monoclinic Tl2Hg3Se4 [C2/c, monoclinic] by DFT (r2SCAN) → energy change ΔE on giving off solid Se 0.59 eV per atom, mass of selenium liberated in step 1 relative to initial sample mass 17.9 %
CsInSe2 [I-4m2] by r²SCAN+rVV10 (remark: the crystal is unstable) → energy change ΔE on giving off solid Se 1.42 eV per atom